DFT results

1. Mn3O4 (space group Pbcm, no. 57): r2SCAN+U and HSE06 highest polar longitudinal optical phonon frequency 706 cm^-1